r2SCAN-D4//PBE0-D3(BJ) predicts that the gas-phase reaction FeCpH(CO)2 → FeCpH(CO) + CO (remark: this method missed its lab check) has a BDE_298 of 223.9 kJ mol⁻¹.

ωB97M(2)//PBE0-D3(BJ) gives the gas-phase reaction PCl2(OEt) → PCl2 + OEt (remark: not checked against measurements) a BDE_298 of 372.3 kJ mol⁻¹.

r2SCAN gives B2 TlMg (r2SCAN-relaxed structure) an average Fermi velocity of 15.7 ×10⁵ m/s.

optB88-vdW//rev-vdW-DF2 gives dissociation of adsorbed CH3F into CH3* and F* on Al-terminated Al3Ti(110) (remark: the same calculation in rev-vdW-DF2 missed its lab check) an intrinsic activation energy of the surface step, from the adsorbed reactant of 0.48 eV and an Ea,app (from the gas-phase reactant) of 0.21 eV.

HSE06 predicts that cation-deficient wurtzite AlN with 4.17% of cation sites vacant to compensate Ge on 12.5% of cation sites (zero stress, single Al40Ge6N48 SQS, monodomain state) (remark: not checked against measurements) has an e33 of 1.48 C/m², an e31 of -0.55 C/m², an e15 of -0.33 C/m² and an e31,eff of a substrate-clamped thin film of -0.97 C/m².

RPBE//rev-vdW-DF2 gives the reaction SiH2I* → SiHI* + H* on Ni/Si-terminated NiSi(010) (axes b < a < c) (remark: the barrier may be too low, as DFT didn't follow the whole path) an intrinsic activation energy of the surface step, from the adsorbed reactant of 0.37 eV.

HSE06 gives a Hg_{Si} center in 4H-SiC (space group P6_3mc, No. 186) (at the h site of Si, total magnetic moment 1 μ_B for q = -1 and 0 μ_B for q = -2) (remark: such energies were too low in their lab check) a vertical photoluminescence energy for electron capture at charge -1 of 1.29 eV, a Franck-Condon photoionization energy for electron release from charge -2 of 1.87 eV, an Eem for hole capture at q = -2 (vertical, if radiative) of 1.27 eV and a vertical photoionisation energy for hole release from charge state -1 of 1.85 eV.

r2SCAN gives a Zn atom (bonded to 4 O at 1.93 to 2.21 Å) in In-Ga-Zn oxide (amorphous, 1:3:6 metal atomic ratio) (defect-free, melt-quenched sample 3) (remark: such values missed their lab check; a learned potential made the glass) a ⁶⁷Zn C_Q of 33.9 MHz and a quadrupolar asymmetry of 0.24.

r2SCAN+rVV10//rev-vdW-DF2 gives the surface reaction HCN_ads → CN_ads + H_ads on CoSi2(110), Co/Si termination (remark: the same calculation in rev-vdW-DF2 missed its lab check) an intrinsic activation energy of the surface step, from the adsorbed reactant of 1.09 eV and an Ea,app (from the gas-phase reactant) of -0.66 eV.

r2SCAN+rVV10 gives initially bare Ir(111), after adsorbing 15.7 Br per nm² (0.76 nm² cell) (remark: a rebuilt layer, which a real surface needn't reach; from a provisional projection) a baseline mean ICOHP per surviving Ir–Ir back bond, prior to modification, surface Ir that goes on to bond 1 added Br of -1.53 eV and a mean ICOHP of the intact Ir–Ir back bonds after modification, for surface Ir bonded to 1 added Br of -1.55 eV.

r2SCAN+rVV10//rev-vdW-DF2 predicts that the reaction cyclo[CCH2CH2CHCHCHCH2CH]* → cyclo[CCH2CHCHCHCHCH2CH]* + H* on Al-terminated θ-CuAl2(001) (remark: the same calculation in rev-vdW-DF2 missed its lab check) has an intrinsic activation energy of the surface step, from the adsorbed reactant of 1.34 eV.

optB88-vdW//rev-vdW-DF2 gives the dissociation of adsorbed CH3NC(CH3)NCH2 into adsorbed CH3NC(CH3)NCH and H on Ru(10-15) (remark: not checked against measurements) a reaction energy at infinite separation of the adsorbed species of 0.04 eV.

transition-state theory on rev-vdW-DF2//r2SCAN+rVV10 predicts that the reaction PH3 → PH2* + H* on bare Si0.5Ge0.5(100), with buckled dimers (p(2×2)) (1.22 nm² cell, gas at 10 Pa) (remark: this method missed its lab check on sticking probabilities; a by-product's leaving isn't counted; a lower path may exist; one random arrangement of the alloy; the product can fall back, so it assumes a further step that takes 1 s) has a log10 of the net turnover frequency in s⁻¹ at 150 °C, neglecting competing reactions of 3.8, a log10 of the net turnover frequency in s⁻¹ at 250 °C, neglecting competing reactions of 1.2, a log10 of the net turnover frequency in s⁻¹ at 350 °C, neglecting competing reactions of -0.8 and a log10 of the net turnover frequency in s⁻¹ at 450 °C, neglecting competing reactions of -2.2.

r2SCAN predicts that an O atom (bonded to 3 In and 1 Ga; to 2 In and 1 Ga without the defect; 3.86 Å from the defect) at interstitial H (charge -1; as a hydroxyl; nearest metals Ga at 2.5 Å, In at 2.6 Å, In at 2.9 Å, Ga at 3.0 Å and In at 3.1 Å) in amorphous In-Ga oxide (In:Ga = 3:1) (remark: such values missed their lab check; a learned potential made the glass; metals trap two of the electrons, and in HSE06 such forms are almost never as stable as charge +1; the sign means little, as η is near 1) has an oxygen-17 quadrupolar coupling C_Q of -3.45 MHz and a quadrupolar asymmetry of 0.94.

ωB97M-V//ωB97X-D3(BJ) gives the gas-phase silylation Ni(CH2CHCH2)Cp + SiH4 → Ni(CH2CHCH2)(SiH3) + CpH (remark: not checked against measurements; the saddle lies below the separated products; part of the path wasn't followed, so the barrier may be higher) an enthalpy barrier at 298 K with respect to the free reactants on the singlet potential energy surface of 117.7 kJ mol⁻¹.

r2SCAN gives monoclinic (P21/c) HfO2 with Gd on 3.12% of the cation sites and Nb on 3.12% of the cation sites (stress-free, one quasi-random Hf30GdNbO64 cell) (remark: not checked against measurements) an ε∞ (mean) of 4.60.

r2SCAN predicts that an O atom (bonded to 1 Ga and 2 Zn; 3.12 Å from the defect) at interstitial H (charge -1; as H on metal; nearest metals Ga at 1.6 Å, Ga at 2.1 Å, Zn at 3.3 Å, In at 3.3 Å and Ga at 3.3 Å) in amorphous form of InGaZnO4 (remark: such values missed their lab check; a learned potential made the glass; usually not the lowest form at this charge) has an oxygen-17 quadrupolar coupling C_Q of 4.92 MHz and a quadrupolar asymmetry of 0.18.

r2SCAN+rVV10//rev-vdW-DF2 predicts that dissociation of adsorbed Al(CH3)F2 into Al(CH3)F* and F* on Al-terminated RuAl(100) (remark: the same calculation in rev-vdW-DF2 missed its lab check) has an intrinsic activation energy of the surface step, from the adsorbed reactant of 1.28 eV and an Ea,app (from the gas-phase reactant) of -1.45 eV.

transition-state theory on optB88-vdW//r2SCAN+rVV10 gives the reaction O-H* + MoCl5 → O-MoCl4* + HCl at a full inhibitor layer of acetylacetone (enol) (bound by Hacac + OH* → C5H7O2* + H2O; 3.0 per nm²) on monoclinic ZrO2(-111), hydroxylated (4.5 bridging OH per nm²) (at a gas pressure of 10 Pa, in a 1.33 nm² simulation cell) (remark: not checked against measurements; an unconfirmed saddle; with estimated vibrations) a log10 of the probability of reaction per gas-surface collision at 400 °C of -14.8.

r2SCAN gives a Co_{i} center in monoclinic HfO2 (spin state with total moment 1 μB for defect charge +2 and 2 μB for defect charge +1) (remark: a lower electronic state was found; such values missed their lab check) an emission FWHM at 0 K for electron capture in charge state +2 of 0.57 eV.

rev-vdW-DF2 predicts that the reaction Ru(tmm)(CO)3* → Ru(CO)3* + tmm* on Ru/Si-terminated CsCl-type RuSi(110) (tmm: trimethylenemethane) (remark: the saddle is mainly another motion than the bond's breaking) has a dTS(Ru-C), breaking bond of 2.79 Å, a magnitude of the TS imaginary frequency with the slab atoms held fixed of 44 1/cm, a Bader charge on the adsorbate in the transition state (net) of -0.88 e and a ZPE difference between transition state and initial state of -0.12 eV.

PBEsol on HSE06 geometries predicts that a Ga_{In} center in bixbyite In2O3 (charge +1, spin 1/2, on the In site with 6 O at a mean 2.18 Å, about C1 symmetry, nucleus: In with 6 O at 2.12 to 2.32 Å, 4.85 Å from the atom with the most spin) has an indium-115 quadrupole coupling constant eQV_zz/h of -96.9 MHz and a Voronoi atomic spin population ρ of 0.002 electrons.

optB88-vdW//rev-vdW-DF2 gives AlCl2I/NiAl(110) with mixed Al/Ni termination (remark: the same calculation in rev-vdW-DF2 missed its lab check; a pose with a barely broken bond is lower; some starts fell apart, so it may be short-lived) an adsorbate binding energy (negative = attractive) of -1.83 eV and a ΔE_form (ref. Al(s), HCl(g), HI(g), H2(g)) of -5.00 eV.

r2SCAN predicts that orthorhombic antipolar Hf0.5Zr0.5O2 (space group No. 61, Pbca) containing carbon on 6.25% of its cation sites (relaxed lattice parameters and positions (zero stress), one Hf15Zr15C2O64 SQS, no configurational averaging) (remark: not checked against measurements) has an energy difference from the polar Pca2_1 phase, E − E(Pca2_1) of -6.0 meV per formula unit.

r2SCAN predicts that an O atom (bonded to 4 In; 3.44 Å from the defect) at an O vacancy (charge 0; the missing O was bonded to 3 In; nearest metals In at 1.7 Å, In at 1.8 Å, In at 2.8 Å, In at 3.3 Å and In at 3.7 Å) in amorphous In-Zn-O with In:Zn = 2:1 (remark: not checked against measurements; a learned potential made the glass; with the core hole its sign may differ) has an O 1s BE shift (initial state only) vs. mean O BE of the defect-free film of 0.00 eV and an initial-state O 1s core-level binding energy shift relative to the same atom in the defect-free structure of -0.05 eV.

HSE06 ΔSCF on r2SCAN+rVV10 geometries gives a B atom (in BCl2; bonded to 2 Cl, and to 2 O of the surface) of reacted BCl3 (split into BCl2 (on Al and O) and Cl (on Al)) on clean α-Al2O3(0001) surface (adsorbed at a surface density of 0.73 × 10¹⁴ per cm²) (remark: not checked against measurements; other products may be lower) a ΔEB(B 1s) relative to B bound to 3 Cl in BCl3(g) of -1.38 eV.

a collision-limit estimate on ωB97M-V//PBE0-D3(BJ) predicts that the gas-phase reaction HfF4(OH2) → HfF4 + H2O (remark: not checked against measurements) has a log₁₀ of the upper-bound high-pressure-limit rate coefficient in s⁻¹ at 200 °C of 8.1, a log₁₀ of the upper-bound high-pressure-limit rate coefficient in s⁻¹ at 300 °C of 9.4 and a log₁₀ of the upper-bound high-pressure-limit rate coefficient in s⁻¹ at 400 °C of 10.4.

r2SCAN gives a Pt_{Al} center in AlPt (space group P2_13, No. 198) a relaxation volume in a 128-site supercell of 4.2 Å^3 and a Bader charge of the Pt antisite atom of -0.66 e.

rev-vdW-DF2 gives the reaction acac* → CH3C(O)CHC(CH2)O* + H* on Pt(111) (acac: acetylacetonate) (remark: not checked against measurements) a reaction energy at infinite separation of the adsorbed species of -0.26 eV.

r2SCAN predicts that a Zn atom (bonded to 4 O; 3.53 Å from the defect) at an O vacancy holding one H (charge -1; as H on metal; the missing O was bonded to 2 In and 2 Zn; nearest metals Zn at 1.6 Å, In at 1.9 Å, Zn at 2.3 Å, In at 2.8 Å and Zn at 3.5 Å) in In-Ga-Zn oxide (amorphous, 1:1:2 metal atomic ratio) (remark: not checked against measurements; a learned potential made the glass; metals trap two of the electrons, and in HSE06 such forms are almost never as stable as charge +1; without the cell's charged background, about 0.2 eV higher per unit of positive charge; with the core hole its sign may differ) has a Zn 1s BE shift (initial state only) vs. mean Zn BE of the defect-free film of -0.14 eV and an initial-state Zn 1s core-level binding energy shift relative to the same atom in the defect-free structure of -0.07 eV.

PBE0-D3(BJ) gives the gas-phase reaction Ir(EtCp)(C2H4)2 → Ir(EtCp)(C2H4) + C2H4 (remark: not checked against measurements) a BDE_298 of 207.2 kJ mol⁻¹ and an entropy of reaction, ΔS_rxn (T = 298 K, P = 1 bar) of 172 J/(mol K).

r2SCAN predicts that a Ga dangling bond (backed by three N) with added F near the interface of SiO2 on the polar faces of GaN (0.7 Å into the GaN from interface 1, the Ga face, (0001), of GaN against SiO2) (remark: one site in one model; the site was built around H, so may be tight; a lower structure may be missing; not checked against measurements) has a binding energy (positive if bound) relative to interstitial F 4.9 Å into the GaN (Fermi level at mid-gap of GaN) of 3.44 eV and a binding energy (positive if bound) relative to interstitial F 4.9 Å into the GaN (Fermi level at the CBM of GaN) of 3.39 eV.